{"formula": "K3Ni2Cl7", "sg": "I4/mmm", "xc": "r2SCAN+U", "first-neighbor distance r(Ni–Cl) [angstrom]": 2.38, "first-neighbor distance r(K–Cl) [angstrom]": 3.13}
{"formula": "orthorhombic V-Mn-Ru compound V9Mn4Ru11", "sg": "#65", "xc": "r2SCAN", "first-neighbor distance r(V–Ru) [angstrom]": 2.49, "first-neighbor distance r(V–Mn) [angstrom]": 2.57}
{"formula": "hexagonal ZrS2 (zirconium sulfide)", "sg": "#186", "xc": "r2SCAN+rVV10", "first-neighbor distance r(Zr–S) [angstrom]": 2.57}
{"formula": "tetragonal Sc-Au-Zn compound ScAu2Zn2", "sg": "#139", "xc": "r2SCAN", "nearest-neighbour Zn–Zn distance [angstrom]": 2.61, "first-neighbor distance r(Au–Zn) [angstrom]": 2.65, "first-neighbor distance r(Sc–Au) [angstrom]": 2.94}
{"formula": "rhombohedral Rb2NpTaS6 (rubidium neptunium tantalum sulfide)", "sg": "#166", "xc": "r2SCAN+rVV10", "first-neighbor distance r(Ta–S) [angstrom]": 2.42, "first-neighbor distance r(Np–S) [angstrom]": 2.57, "first-neighbor distance r(Rb–S) [angstrom]": 3.57}
{"formula": "orthorhombic Sc-Zr-In compound ScZrIn2", "sg": "#65", "xc": "r2SCAN", "first-neighbor distance r(Sc–In) [angstrom]": 3.14, "first-neighbor distance r(Zr–In) [angstrom]": 3.14}
{"formula": "TeSe", "sg": "I4/mmm", "xc": "r2SCAN+rVV10", "first-neighbor distance r(Te–Se) [angstrom]": 2.91}
{"formula": "trigonal Nd2ONCl", "sg": "#156", "xc": "r2SCAN", "first-neighbor distance r(Nd–N) [angstrom]": 2.28, "first-neighbor distance r(Nd–O) [angstrom]": 2.34, "first-neighbor distance r(Nd–Cl) [angstrom]": 3.13}
{"formula": "monoclinic Ba-Au-In compound Ba3AuIn2", "sg": "#15", "xc": "r2SCAN", "first-neighbor distance r(Au–In) [angstrom]": 2.88, "first-neighbor distance r(Ba–Au) [angstrom]": 3.40}
{"formula": "orthorhombic Mn-Fe-Ru compound Mn6FeRu", "sg": "#65", "xc": "r2SCAN", "first-neighbor distance r(Mn–Fe) [angstrom]": 2.63, "nearest-neighbour Mn–Mn distance [angstrom]": 2.64, "first-neighbor distance r(Mn–Ru) [angstrom]": 2.65}
{"formula": "tetragonal Au-Be compound Au4Be3", "sg": "#139", "xc": "r2SCAN", "first-neighbor distance r(Au–Be) [angstrom]": 2.41}
{"formula": "orthorhombic InPS4", "sg": "#20", "xc": "r2SCAN+rVV10", "first-neighbor distance r(P–S) [angstrom]": 2.04, "first-neighbor distance r(In–S) [angstrom]": 2.46}
{"formula": "hexagonal Ga-Bi compound GaBi2", "sg": "#191", "xc": "r2SCAN+rVV10", "nearest-neighbour Bi–Bi distance [angstrom]": 3.20, "nearest-neighbour Ga–Ga distance [angstrom]": 3.26}
{"formula": "Sc6In3Ga", "sg": "P21/m", "xc": "r2SCAN", "first-neighbor distance r(Sc–Ga) [angstrom]": 2.77, "first-neighbor distance r(Sc–In) [angstrom]": 2.93, "nearest-neighbour Sc–Sc distance [angstrom]": 3.13}
{"formula": "orthorhombic Y4CuSe3 (yttrium copper selenide)", "sg": "#65", "xc": "r2SCAN", "first-neighbor distance r(Y–Cu) [angstrom]": 2.80, "first-neighbor distance r(Y–Se) [angstrom]": 2.88}
{"formula": "tetragonal Mg-Pt-In compound MgPt6In", "sg": "#123", "xc": "r2SCAN", "first-neighbor distance r(Mg–Pt) [angstrom]": 2.77, "nearest-neighbour Pt–Pt distance [angstrom]": 2.77, "first-neighbor distance r(Pt–In) [angstrom]": 2.80}
{"formula": "Tl4SeCl2", "sg": "I-42d", "xc": "r2SCAN+rVV10", "first-neighbor distance r(Tl–Cl) [angstrom]": 3.08, "first-neighbor distance r(Tl–Se) [angstrom]": 3.09}
{"formula": "orthorhombic Mg-Ag-In compound Mg7Ag5In", "sg": "#44", "xc": "r2SCAN", "first-neighbor distance r(Mg–Ag) [angstrom]": 2.71, "first-neighbor distance r(Mg–In) [angstrom]": 3.02}
{"formula": "monoclinic V3Sb4 (vanadium antimonide)", "sg": "#12", "xc": "r2SCAN", "nearest-neighbour V–V distance [angstrom]": 2.67, "first-neighbor distance r(V–Sb) [angstrom]": 2.69}
{"formula": "orthorhombic W3FeB3 (tungsten iron boride)", "sg": "#63", "xc": "r2SCAN", "nearest-neighbour B–B distance [angstrom]": 1.87, "first-neighbor distance r(Fe–B) [angstrom]": 2.09, "first-neighbor distance r(W–B) [angstrom]": 2.31}
{"formula": "rhombohedral NaNbN2 (sodium niobium nitride)", "sg": "#166", "xc": "r2SCAN", "first-neighbor distance r(Nb–N) [angstrom]": 2.11, "first-neighbor distance r(Na–N) [angstrom]": 2.50}
{"formula": "monoclinic Cu5PuBr12 (copper plutonium bromide)", "sg": "#12", "xc": "r2SCAN+U+rVV10", "first-neighbor distance r(Cu–Br) [angstrom]": 2.45, "first-neighbor distance r(Pu–Br) [angstrom]": 2.75}
{"formula": "tetragonal Y2Rh5ZnGe2 (yttrium rhodium zinc germanide)", "sg": "#127", "xc": "r2SCAN", "first-neighbor distance r(Rh–Ge) [angstrom]": 2.46, "first-neighbor distance r(Rh–Zn) [angstrom]": 2.73, "first-neighbor distance r(Y–Ge) [angstrom]": 2.75}
{"formula": "NbV2Se6", "sg": "C2/m", "xc": "r2SCAN+rVV10", "first-neighbor distance r(V–Se) [angstrom]": 2.44, "first-neighbor distance r(Nb–Se) [angstrom]": 2.56}